Cr1 Cu4 Li3 O8 in C2/m by r²SCAN+U => free-carrier plasma frequency 2.15 eV, v_F,rms 2.75 ×10⁵ m/s, electrical resistivity times electron MFP 33.7 ×10⁻¹⁶ Ω m², lowest free-carrier plasma energy 0.96 eV, largest intraband plasma frequency 2.86 eV, resistivity × MFP along the best axis 20.9 ×10⁻¹⁶ Ω m²